DFT results

Formula; Symmetry; Case; Theory; Remark; Result
hydroxylated (101) face of α-cristobalite SiO₂ with 4.9 OH nm⁻² present as single silanols; -; "band of the symmetric Hf-C stretch of CH bonded to two C and Hf (mixed with the skeletal bend at N bonded to two C and Hf; skeletal bend at HfH bonded to five C, N and O; 2 modes per cell) at the reacting site after the step O-Hf(C5H5)(NMe2)2* → O-HfH(C5H5)(NMe2)* + MeN=CH2 (earlier: HfCp(NMe2)3 binds at O-H and loses NMe2 as HNMe2), simulation cell of 1.6 nm²"; rev-vdW-DF2; "such values missed their lab check in r2SCAN+rVV10; the product may have lower forms; less sure, as it couples to atoms that were held"; harmonic band position averaged over modes with intensities as weights 302 cm⁻¹
bare W(110) surface; -; "C atom (in C2H5Zn; bonded to 3 H and C) of reacted ZnEt2 (split into C2H5Zn (on W) and C2H5 (on W)), surface coverage 0.88 nm⁻²"; r2SCAN on r2SCAN+rVV10 geometries; "other products may be lower; a charge-transfer final state, so the main line may lie higher"; "QTAIM charge of C in the presence of the core hole, including the hole's charge -1.09 e; ΔN_Bader of the adsorbate (core-hole state minus ground state, overestimates charge transfer) 0.55"
β-Si₃N₄(0001) termination carrying 6.0 NH₂ + 6.0 NH per nm²; -; "C atom (in C4H10Al; bonded to 3 H and C; one of 2 alike) of the adsorbed product of the step N-H* + AlEt3 → N-AlEt2* + C2H6, surface coverage 0.67 nm⁻²"; HSE06 ΔSCF on r2SCAN+rVV10 geometries; "not checked against measurements; the product may have lower forms"; C 1s BE shift from gas-phase Et3Al (reference atom: C bonded to 3 H and C) -1.76 eV
the reactant complex of the gas-phase reaction MoOF4 + cyclo[NHSiH2NHSiH2] → MoO(NHSiH2NHSiH2F)F3; -; "singlet; second reactant: a molecular model of a silazane ring of two Si; surface modeled: silicon nitride"; ωB97X-D3(BJ); -; net Hirshfeld charge on the first reactant moiety -0.13 e
pristine Mo(110); -; "MoCl5 adsorbed on a full inhibitor layer of trichloro(propyl)silane (bound by Si(nPr)Cl3 → SiC3H7* + 3 Cl*; 2.0 per nm²), less one molecule per cell,, at a gas pressure of 10 Pa, in a 1.54 nm² simulation cell"; transition-state theory on r2SCAN+rVV10; "not checked against measurements; the inhibitors move aside, over an unknown barrier; the reference layer relaxed to a lower form; with estimated vibrations"; log10(equilibrium coverage) of the molecularly adsorbed species at 400 °C, as a fraction of sites and with reactions neglected 0.0
5L-WSe₂ in the AbA/BcB/AbA/CaC/AbA stacking configuration; -; stacking written from the bottom layer up, anion sites capitalized; LDA; "not checked against measurements; the LDA lacks long-range dispersion"; interlayer binding energy per interface 12.44 meV/Å^2
3C-carborundum; -; Au on the C site; DD-RSH-CAM; "spin-orbit coupling matters here, and is left out; less sure for a partly filled d or f shell"; "triple donor level (2+/3+) above E_v 1.42 eV; triple donor level (2+/3+) below E_c 1.02 eV; double donor level (+/2+) above E_v 1.79 eV; double donor level (+/2+) below E_c 0.65 eV"
cubic aluminium (Al); Fm3̄m; cleavage fracture on a (111) plane decorated with Te_Al substitutional defects, 3.63 Te atoms/nm² (1 per 4 primitive surface cells), charge-neutral supercell, cleaved between atomic layers 2.30 Å apart; r2SCAN+rVV10 on r2SCAN geometries; "the same calculation in r2SCAN missed its lab check; the guests' form in the crystal is probably only metastable"; "change in relaxed ideal work of fracture per Te atom (energy at the new surface minus that in the bulk, negative if embrittling) -2.53 eV; relative change in relaxed work of separation with respect to the pure crystal -66.8 %"
Al-doped, O-deficient tetragonal Hf₀.₅Zr₀.₅O₂ (P42/nmc) with Al on 6.25% of cation sites and compensating vacancies on 1.56% of O sites; -; lattice-matched to the polar phase's (001) plane under -2% biaxial strain, own minimum-energy orientation, cation disorder from a single Hf₁₅Zr₁₅Al₂O₆₃ SQS; r2SCAN+rVV10; -; "mean atomic charge of Al from Bader analysis 2.59 e; mean atomic charge of Hf from Bader analysis 2.73 e; mean atomic charge of Zr from Bader analysis 2.69 e; mean atomic charge of O from Bader analysis -1.37 e"
Si₂₇C₁₈O₄₅H₅₄ supercell representing low-k OSG (SiCOH) with 2 terminal methyls per 3 Si; -; reaction Si-O + HF → Si-F + H-O of one molecule with one Si-O bond, a single typical 1.61 Å bond between the attacked Si (bound to 4 O) and the leaving O (bound to 2 Si, bond angle 145°); r2SCAN+rVV10; "the glass is a bond-switching model; the highest of 2 saddles"; theoretical Γ-point band gap of the cell at the transition state 6.18 eV
vacancy-compensated La-doped HfO₂ (monoclinic, P21/c) with 6.25% La on cation sites and 1.56% vacancies on O sites; -; fully relaxed Hf₃₀La₂O₆₃ supercell, one special quasi-random structure; LDA; not checked against measurements; one third of the trace of the optical dielectric tensor 4.98
monoclinic HfO2; P21/c; F on O's site next to Sn on Hf's site, in its lowest form at each charge; r²SCAN; not checked against measurements; "lowest principal elastic dipole moment at charge -1 and E_F = E_v (positive sign: defect expands the lattice) 12.9 eV; intermediate principal value of the elastic dipole tensor (positive = expansive) for charge state -1, Fermi level at the VBM 17.4 eV; largest eigenvalue of the defect force-dipole tensor at charge -1, with the Fermi level at the valence band edge (positive when the defect expands the lattice) 22.9 eV"
an isolated pair of neutral O and Fe atoms; -; lowest electronic state found, spin-unrestricted; scalar-relativistic MP2; unlike r2SCAN's; "net number of unpaired spins at a separation of 0.45 Å 0.00; net number of unpaired spins at a separation of 0.8 Å 0.00; net number of unpaired spins at a separation of 1.1 Å 0.00; net number of unpaired spins at a separation of 1.2 Å 0.00; net number of unpaired spins at a separation of 1.3 Å 0.00"
Cu2O(100) with 5.6 bridging OH per nm² (a model of copper's native oxide); -; reaction OH* + BuSH → SBu* + H2O (BuSH = butanethiol), 1.43 nm² cell; r2SCAN+rVV10; this method missed its lab check on barriers; "activation energy from the adsorbed state 0.52 eV; transition-state energy relative to the separated reactants -0.26 eV"
gas-phase ligand-exchange reaction Ti(CH₃)Cl₃ + BH₃ → TiH(CH₃)Cl₂ + BH₂Cl; -; -; collision-limit rate theory on PW6B95-D3(BJ)//ωB97X-D3(BJ); "not checked against measurements; no saddle was found, and the real rate may be far lower; the pair may be trapped as a complex"; "upper bound on log10(k_∞/cm³ molecule⁻¹ s⁻¹) at 100 °C -20.5; upper bound on log10(k_∞/cm³ molecule⁻¹ s⁻¹) at 200 °C -17.8; upper bound on log10(k_∞/cm³ molecule⁻¹ s⁻¹) at 300 °C -16.0; upper bound on log10(k_∞/cm³ molecule⁻¹ s⁻¹) at 400 °C -14.7"
bare Ru(0001); -; "C atom (in C2H5; bonded to 3 H and C) of reacted EtI (split into C2H5 (on Ru) and I (on Ru)), coverage 0.99 per nm²"; r2SCAN on r2SCAN+rVV10 geometries; other products may be lower; "net Bader charge of the carbon atom in the ground state -0.04 e; QTAIM charge of C in the presence of the core hole, including the hole's charge -1.10 e; ΔN_Bader of the adsorbate (core-hole state minus ground state, overestimates charge transfer) 0.58"